First-principles data

[HSE06] Ga3NPAs [Imm2]: theoretical E_g = 0.58 eV
[PET-OMat-S (machine-learned potential)] ZrNbMn4 [P-3m1]: lowest q = 0 optical phonon frequency ν_opt (minus sign if imaginary) = 80.63 1/cm
[BLYP] Hf3CoNi2Al3 [P-62m]: density of states N(E) averaged over approximately E_F ± 0.4 eV = 0.688 states/eV per atom
[LAK] SrAuP [P63/mmc], (11-20) surface plane, 6.5 Å thick layer (remark: doubtful: it includes the strain energy of another functional's geometry): surface formation energy = 0.76 J m-2
[mTASK] NaBC [P63/mmc], strontium substituting for sodium (Sr_Na), 12.5% Sr doping: theoretical ε(lowest unoccupied) − ε(highest occupied) = 0.000 eV
[PET-MAD-S 1.6+D3(BJ) (machine-learned potential)] Cd2SnBr6 [C2/m], sheet, 1 layer: formation energy from the elements = -1.08 eV atom⁻¹
[r2SCAN+rVV10] WNiSi [Pnma], (001) surface plane, 3.5 Å thick layer: density of states N(E) averaged over approximately E_F ± 0.2 eV = 0.698 states/eV per atom
[r2SCAN] AgCu2Al4 [I4mm], (100) surface plane, 5.5 Å thick layer (remark: doubtful: the cells may differ in a second way, such as a distortion that only some of them made, so their differences needn't come from the stated change): density of states N(E) averaged over approximately E_F ± 0.2 eV = 0.387 states/eV per atom
[r2SCAN] ScWF6 [Fm-3m], neutral Li interstitial, 32-atom cell: maximum atomic displacement in the host lattice = 0.131 Å
[HSE06] calcium tungstate (CaWO4) [C2/c], lutetium substituting for calcium (Lu_Ca), substituted fraction x = 1/4 (remark: doubtful: differences from other cells or methods may come from unequal k-meshes, smearings or other settings): highest spin moment of any atom = 0.434 μ_B
[r2SCAN] LaYCo2 [Amm2], (010) surface, 8.0 Å film: surface formation energy = 1.18 J m-2
[r2SCAN] MgBi2O6 [P42/mnm], Nb substituting for Mg, 1 in 4: lattice parameter a = 4.898 Å, c lattice constant = 9.964 Å, average nearest-neighbor distance at the 6-coordinate dopant site = 2.006 Å, volume change per atom = 4.431 %
[r2SCAN] CeNiSi4 [Cmcm]: V/N = 16.2 Å³ per atom
[r2SCAN+rVV10] BaTiO3 [Amm2], Lu substituting for Ba, 25% Lu (remark: doubtful: the moment doesn't fit the electron count, so bands are partly filled on this k-mesh): net μ_spin per cell = 0.608 μ_B, highest spin moment of any atom = 0.135 μ_B
[HSE06] Sc2RuCo [Fm-3m], (110) surface, 6.6 Å film: density of states N(E) averaged over approximately E_F ± 0.2 eV = 0.678 states/eV per atom
[PBEsol] RuRh2Pd [P4/mmm]: density of states N(E) averaged over approximately E_F ± 0.2 eV = 1.135 states/eV per atom, avg. Fermi velocity v_F = 4.401 10⁵ m/s, G_VRH = 148.5 GPa, Young's modulus (Voigt–Reuss–Hill average) = 377.7 GPa, single-crystal elastic constant C11 = 530.1 GPa, single-crystal elastic constant C12 = 113.5 GPa
[PBEsol] Pb2CdSe2Te [Immm], neutral vacant tellurium site (Va_Te), 30-site supercell, all Δμ = 0 relative to the elemental phases: defect formation energy = 1.83 eV
[r2SCAN] Ta2Mn [I4/mmm], (001) surface plane, 4.8 Å thick layer: net magnetization = 0.27 μB/atom
[HSE06] TaPt [P4/nmm], (110) surface plane, 14.2 Å thick layer: WF = 4.82 eV
[GW (G0W0@r2SCAN)] MgZnS2 [I-42d], neutral antisite magnesium on the zinc sublattice (Mg_Zn), simulation box of 32 atoms: theoretical widest gap in the density of states around E_F = 4.339 eV, theoretical ε(lowest unoccupied) − ε(highest occupied) = 4.339 eV
[vdW-DF3-opt2] Sr6AlInO2 [Fm-3m]: theoretical E_g = 0.00 eV
[BEEF-vdW] CuIrCl6 [C2/m]: density of states N(E) averaged over approximately E_F ± 0.4 eV = 0.627 states/eV per atom, spin polarization around the Fermi energy = -31.46 %, highest spin moment of any atom = 0.469 μ_B
[PBEsol] Ti4AlGeN2 [P-6m2]: K_0 = 174 GPa
[r2SCAN] Sr3Ag2Ga7 [C2/m]: lattice parameter a = 9.926 Å, lattice parameter b = 5.731 Å, c lattice constant = 9.610 Å
[r2SCAN+SOC] TaNb4Se2S2 [C2/m], phosphorus substituting for sulfur (P_S), substituted fraction x = 1/6: density of states N(E) averaged over approximately E_F ± 0.4 eV = 0.481 states/eV per atom
[HSE06] K2LaBiSe4 [P2/m] (remark: doubtful): directionally averaged hole effective mass (harmonic mean) = 0.809 m0
[SOGGA] La2PtNi4Sb3 [C222]: density of states N(E) averaged over approximately E_F ± 0.4 eV = 0.771 states/eV per atom
[LDA] HgZn3S4 [R3m], neutral vacant mercury site (Va_Hg) (site 2 of 2), simulation box of 48 atoms: theoretical widest gap in the density of states around E_F = 0.952 eV, theoretical ε(lowest unoccupied) − ε(highest occupied) = 0.000 eV
[MS-PBEl] Mo12Rh3Pb [Fm-3] (remark: doubtful: it includes the strain energy of another functional's geometry): energy of mixing ΔE_mix (reference states: Mo3Rh and Mo3Pb, both in space group Pm-3n) = 1.038 meV atom⁻¹
[r2SCAN] Rb2TiBrCl5 [I4mm]: V/N = 28.6 Å³ per atom
[r2SCAN] MgSnIn4S8 [R3m], mercury substituting for indium (Hg_In) (6-fold site), substituted fraction x = 1/8: ΔE_sub = 1.27 eV
[WC] Y4Zn3Sn [R-3m]: density of states N(E) averaged over approximately E_F ± 0.4 eV = 0.697 states/eV per atom